{"formula": "silicon", "sg": "Fd3̄m, No. 227", "case": "sheared along [001] on (110), cell otherwise free to relax", "xc": "RPBE", "Cauchy shear stress τ under 21% shear deformation [GPa]": 14.3, "Cauchy shear stress τ under 24.5% shear deformation [GPa]": 15.7, "Cauchy shear stress τ under 28% shear deformation [GPa]": 16.4, "Cauchy shear stress τ under 31.5% shear deformation [GPa]": 16.1, "Cauchy shear stress τ under 35% shear deformation [GPa]": 14.4}
{"formula": "reaction Mo(CH3C(CH2)(CH3)N)* → Mo* + CH3C(CH2)(CH3)N* on Si-terminated tetragonal MoSi2(112)", "xc": "optB88-vdW//rev-vdW-DF2", "remark": "the same calculation in rev-vdW-DF2 missed its lab check; no saddle, and the path may rise further", "E_max(proposed path) − E(adsorbed reactant) [eV]": 0.87}
{"formula": "InGaZnO₄ in a low-density amorphous state at 4.75 g/cm³", "case": "O atom (bonded to 3 In and 1 Zn; 3.98 Å from the defect) at an O vacancy holding two H (charge +2; as one H on metal and a hydroxyl; the missing O was bonded to 2 In and 1 Ga; nearest metals Ga at 1.7 Å, In at 2.0 Å, In at 2.4 Å, Ga at 3.3 Å and Zn at 3.8 Å)", "xc": "r2SCAN", "remark": "such values missed their lab check; a learned potential made the glass; the sign means little, as η is near 1", "¹⁷O QCC (C_Q) [MHz]": -0.75, "η_Q": 0.92}
{"formula": "gas-phase electron-impact dissociative ionization e + SiH₂Br₂ → SiHBr₂⁺ + H + 2e", "xc": "CCSD(T)//ωB97X-D3(BJ)", "remark": "not checked against measurements", "E_th (thermochemical, 0 K) [eV]": 11.43}
{"formula": "clean Mo(110)", "case": "F atom (in F3W; bonded to W) of the adsorbed product of the step WF4* → WF3* + F* (earlier: WF6 dissociates at its bond to F, then the fragment gives F to the face), coverage = 0.89/nm2", "xc": "r²SCAN ΔSCF on r²SCAN+rVV10 geometries", "remark": "its lab check passed, but had no case like this; the product may have lower forms", "binding energy E_b of the fluorine 1s level with respect to the Fermi energy after calibration to one experimental line [eV]": 683.38}
{"formula": "TiSi2", "sg": "Fddd", "case": "Pd on Ti's site, with a the shortest axis and c the longest", "xc": "r²SCAN + defect scattering theory", "remark": "not checked against measurements", "average residual resistivity per at.% over crystal directions, dilute limit [μΩ cm per at.%]": 39.4, "specific residual resistivity along the a axis (dilute limit) [μΩ cm per at.%]": 35.1, "dilute-limit defect resistivity per at.% for current along b [μΩ cm per at.%]": 40.9, "residual resistivity increase per at.% of defects along [001], dilute limit [μΩ cm per at.%]": 42.2}
{"formula": "the second transition state in the aqueous cleavage of the Ge-H bond of Ge(SiH3)F2-H (a cluster model of SiGe) by F⁻", "case": "3 further explicit waters, etchant at 1 mol/L, associative path; at this point: Ge-O forms, Ge-H breaks and 3 H transfers", "xc": "B3LYP-D4/C-PCM", "Ge–H(leaving group) distance [angstrom]": 1.766, "magnitude of the imaginary wavenumber [cm^-1]": 983, "germanium–oxygen separation along the forming bond [angstrom]": 1.888, "∠(incoming group···central atom–leaving group) [°]": 89}
{"formula": "diffusion of the Ti self-interstitial along the coincidence interface of C54 TiSi2(001) with Si-terminated 3C-SiC(111)", "case": "coincidence cell of 3:7 surface cells, in-plane misorientation 10.7°, SiC slab strained by 1.6% and 1%, a axis shortest and c axis longest", "xc": "r2SCAN", "remark": "this method missed its lab check; an idealized interface; may depend on the cell's width; the defect's lowest form includes an antisite, and might come apart; not relaxed in its magnetic state", "defect segregation energy, E_seg, from the TiSi₂ bulk to the boundary (negative for attraction) [eV]": -2.15}
{"formula": "dissociation of adsorbed SiH₃SiH₂ into adsorbed SiH₃ and SiH₂ on the Si-terminated CoSi₂(111) surface", "xc": "RPBE//rev-vdW-DF2", "remark": "not checked against measurements; a bond is so stretched that an adsorbate may be little more than its pieces", "surface reaction energy ΔE, each adsorbate in its own cell [eV]": -0.35}
{"formula": "a-SiO₂ with an OH site density of 4.1 sites/nm²", "case": "bis(tert-butylimido)bis(dimethylamido)molybdenum adsorbed on a full inhibitor layer of bis(dimethylamino)dimethylsilane (bound by SiMe2(NMe2)2 + H* → SiC4H12N* + C2H7N; 2.1 per nm²), less one molecule per cell,, lateral cell area: 1.45 nm²", "xc": "transition-state theory on rev-vdW-DF2//r²SCAN+rVV10", "remark": "not checked against measurements; one patch of a glass that a learned potential made; the reference layer relaxed to a lower form; the slab has a lower form; with estimated vibrations", "Arrhenius E_a for molecular desorption at 250 °C [eV]": 0.70, "log10 of the first-order rate constant for molecular desorption in s⁻¹ at 150 °C": 11.3, "log10 of the first-order rate constant for molecular desorption in s⁻¹ at 250 °C": 12.9}
{"formula": "surface reaction CH₃C(CH₃)O_ads → CH₃CCH₃_ads + O_ads on TiN(100), N/Ti termination", "xc": "optB88-vdW//rev-vdW-DF2", "remark": "not checked against measurements", "surface reaction energy ΔE, each adsorbate in its own cell [eV]": 0.44}
{"formula": "PdSn₄", "sg": "Ccce, No. 68", "case": "r2SCAN-relaxed structure, c < a < b", "xc": "HSE06 + Boltzmann transport with a constant relaxation time", "remark": "the same calculation in r2SCAN missed its lab check on Hall coefficients for a constant mean free path; the mean Hall coefficient's sign depends on the scattering that is assumed", "ordinary low-field Hall coefficient R_H for B ∥ a at 295 K (negative for electrons) [×10⁻¹⁰ m³/C]": 1.83, "ordinary R_H at 295 K (H ∥ b, low-field limit, negative if electron-like) [×10⁻¹⁰ m³/C]": 1.46, "low-field ordinary Hall coeff. (295 K, B ∥ c, n-type negative) [×10⁻¹⁰ m³/C]": 1.70, "ordinary Hall effect (OHE) coefficient averaged over orientations at 295 K (weak field, negative for electrons) [×10⁻¹⁰ m³/C]": 1.66}
{"formula": "amorphous In-Ga-Zn oxide (In:Ga:Zn = 4:2:3)", "case": "O atom (bonded to 2 In and 2 Zn; 3.20 Å from the defect) at an O vacancy (charge +2; the missing O was bonded to 2 In and 2 Zn; nearest metals In at 2.2 Å, Zn at 2.3 Å, Zn at 2.4 Å, In at 2.5 Å and In at 3.4 Å)", "xc": "LAK on r²SCAN geometries", "remark": "such values missed their lab check; a learned potential made the glass", "¹⁷O QCC (C_Q) [MHz]": 2.67}
{"formula": "the reaction Ru(tmm)(CO)3* + O* → Ru(tmm)(CO)2* + CO2* on Ru(0001)", "case": "tmm: trimethylenemethane", "xc": "RPBE//rev-vdW-DF2", "remark": "this method puts whole depositions too far uphill", "surface reaction energy ΔE, each adsorbate in its own cell [eV]": 0.53}
{"formula": "a-Al₂O₃ with an OH site density of 7.2 sites/nm²", "case": "reaction C5H7O2* + H* → Hacac at a full inhibitor layer of acetylacetone (enol) (bound by Hacac + OH* → C5H7O2* + H2O; 3.6 per nm²), lateral cell area: 1.11 nm²", "xc": "transition-state theory on ωB97M-V//r²SCAN+rVV10", "remark": "r2SCAN+rVV10 missed its lab check on layers' densities and losses; one patch of a glass that a learned potential made; the loss may only thin the layer; the slab has a lower form", "lg(r_net / s⁻¹) per site, competing pathways excluded, T = 150 °C": 0.4, "lg(r_net / s⁻¹) per site, competing pathways excluded, T = 250 °C": 2.9, "lg(r_net / s⁻¹) per site, competing pathways excluded, T = 350 °C": 4.5, "lg(r_net / s⁻¹) per site, competing pathways excluded, T = 450 °C": 5.8}
{"formula": "cobalt", "sg": "P6₃/mmc, No. 194", "case": "cleavage through a sheet of Al on Co sites in the (0001) plane, Γ_Al = 4.78 nm⁻² (1 per 4 primitive 2D cells), cell charge q = 0, cleaved between atomic planes spaced by 1.98 Å", "xc": "r²SCAN on rescaled PBEsol geometries", "remark": "the same calculation in PBEsol missed its lab check", "change in relaxed work of separation per Al atom (bulk-to-surface segregation energy, negative if embrittling) [eV]": -0.60, "change in relaxed work of separation ΔW_sep/W_sep,0 relative to the pure crystal [%]": -10.3}
{"formula": "one Sc atom on free-standing pristine graphene", "xc": "r²SCAN+rVV10", "remark": "not checked against measurements; assumes that the spin changes freely", "energy barrier for passing through the monolayer from the landing site [eV]": 7.37}
{"formula": "gas-phase reaction HfCl3 → HfCl2 + Cl", "xc": "CCSD(T)//PBE0-D3(BJ)", "remark": "not checked against measurements", "bond dissociation enthalpy (BDE) at 298 K [kJ/mol]": 487.8}
{"formula": "indium-doped wurtzite ZnO (4.17% of the cation sites) with 2.08% compensating cation vacancies", "case": "zero stress, one Zn₄₅In₂O₄₈ special quasirandom structure (SQS)", "xc": "r²SCAN+rVV10", "remark": "not checked against measurements", "square of the thickness-mode electromechanical coupling factor k_t [%]": 17.6}
{"formula": "NH₂/NH-terminated β-Si₃N₄(0001) (6.0 NH₂/nm², 6.0 NH/nm²)", "case": "etch step (*N)2(*NH)GeF + HF(g) + H2O(g) → (*N)2GeF2···*NH2 + H2O(g) (HF adding across the Ge-N back bond (to *NH), with H2O as the proton's relay; Ge in place of the reacting Si atom), periodic slab with a lateral area of 1.50 nm²", "xc": "r²SCAN+rVV10", "new Ge-F bond length in the product [angstrom]": 1.83, "new N-H bond length in the product [angstrom]": 1.05}
{"formula": "rutile-type TiO₂", "case": "(001) film clamped to the lattice of MoO2, space group I-4, the ideal rutile cell's axes a ≤ b, single domain at 0 K and fixed strain", "xc": "r²SCAN+rVV10 with PBEsol's Born charges and ε∞", "remark": "this method missed its lab check; undoped rutile TiO2 comes out much too soft", "out-of-plane ε_r between E = −1 and +1 MV/cm": 88.6, "induced OOP polarization at a bias field of 1 MV/cm [μC cm⁻²]": 7.76, "stored energy density at an out-of-plane field of 1 MV/cm [J/cm³]": 3.85}
{"formula": "tetragonal (P42/nmc) ZrO2 with Y on 3.12% of the cation sites and Ta on 3.12% of the cation sites", "case": "stress-free, one quasi-random Zr30YTaO64 cell", "xc": "r²SCAN+rVV10", "density ρ [g/cm³]": 6.212, "effective polar phonon frequency [cm^-1]": 192}
{"formula": "Si substituting for Mo at the coincidence interface of tetragonal MoSi2(110) with Ti(0001)", "case": "1 antisite/0.71 nm², supercell matching 4:9 surface cells, rotation θ = 0.1°, ε(Ti) = 2.8%, 2.5%", "xc": "r2SCAN", "remark": "not checked against measurements; an idealized interface, with no sites tried inside the Ti; a lower, rearranged form isn't counted; the conductor would break within itself first", "E_seg^FS, antisite from bulk MoSi₂ to the MoSi₂ fracture surface (negative = binding) [eV]": -4.68}
{"formula": "gas-phase dissociation GeMe3(CH2Ph) → GeMe2(CH2Ph) + CH3", "xc": "PBE0-D3(BJ)//ωB97X-D3(BJ)", "remark": "not checked against measurements", "BDE(0 K) [eV]": 3.31}
{"formula": "PH₂ adsorbate on the Al/Ni-terminated NiAl(110) facet", "xc": "rev-vdW-DF2", "remark": "this method missed its lab check", "ΔE_form (ref. PH₃(g) and H₂(g)) [eV]": -0.95}
{"formula": "gaseous YI2(OH)", "case": "name: hydroxodiiodoyttrium", "xc": "binary-encounter-Bethe (BEB) theory on Hartree-Fock orbitals with an ωB97M-V threshold", "remark": "not checked against measurements; Hartree-Fock's electronic state may differ from DFT's", "peak total electron-impact ionisation cross-section [Å²]": 16.3, "electron energy E_max at peak ionization cross section [eV]": 58}
{"formula": "monoclinic hafnium dioxide", "case": "V(O)–Ti(Hf) center, charge +1, spin 1/2, on the O site with 3 Hf at a mean 2.08 Å, about C1 symmetry, nucleus: Hf with 7 O at 2.04 to 2.24 Å, 3.43 Å from the atom with the most spin", "xc": "PBEsol on HSE06 geometries", "remark": "hardly checked against measurements for such a metal; the isotropic part lacks core polarization", "isotropic hyperfine coupling constant of ¹⁷⁷Hf [MHz]": 7.33, "dipolar ¹⁷⁷Hf hyperfine coupling constant T (A∥ = a_iso + 2T) [MHz]": 0.23}
{"formula": "clean W(110)", "case": "C atom (bonded to 2 H, C and Ru; one of 2 alike) of intact adsorbed tricarbonyl(2,3-dimethylbutadiene)ruthenium, coverage = 0.88/nm2", "xc": "PBEsol ΔSCF on r²SCAN+rVV10 geometries", "remark": "its lab check passed, but had no case like this; at best metastable, as a reacted form is lower", "binding energy E_b of the carbon 1s level with respect to the Fermi energy after calibration to one experimental line [eV]": 283.81}
{"formula": "strontium titanium oxide", "sg": "Pm3̄m, No. 221", "case": "cubic perovskite, (110)[001] shear, remaining stress components relaxed", "xc": "r2SCAN", "remark": "in r2SCAN the structure is unstable, or nearly so, even before it's strained", "strain normal to the shear plane at 42% shear strain [%]": 9.1, "strain normal to the shear plane at 45.5% shear strain [%]": 10.7, "strain normal to the shear plane at 49% shear strain [%]": 12.2, "strain normal to the shear plane at 52.5% shear strain [%]": 13.6}
{"formula": "the reaction CHCOH* → CHCO* + H* on Cu(111)", "xc": "rev-vdW-DF2", "remark": "this method missed its lab check; a much lower path may exist", "forward activation barrier from the adsorbed reactant [eV]": 1.32, "E_TS relative to the gas-phase reactant [eV]": -0.64}
{"formula": "a free-standing (101) film of 5 cation layers cut from tetragonal (P42/nmc) Hf0.5Zr0.5O2", "case": "indexed on a 3.6 × 3.6 × 5.2 Å cell, Hf and Zr in alternate planes, with 2 H2O taken up on each face per 45 Å² cell", "xc": "PBEsol on r²SCAN+rVV10 geometries", "remark": "the same calculation in r2SCAN+rVV10 missed its lab check; it may have no barrier to the lower form; only metastable", "specific surface energy (mean of both faces, relative to the crystal and free H2O at 0 K) [J/m^2]": 0.26, "total-energy change on adsorption per H₂O added to the pristine slab (negative if stabilizing) [eV]": -1.341}
{"formula": "reaction Mo((CH3)3CN)(NH2)* → Mo((CH3)3CN)* + NH2* on Mo/N-terminated β-Mo2N(001)", "xc": "rev-vdW-DF2", "remark": "this method puts whole depositions too far uphill; the program warned about an electronic state", "surface reaction energy ΔE, each adsorbate in its own cell [eV]": 1.15}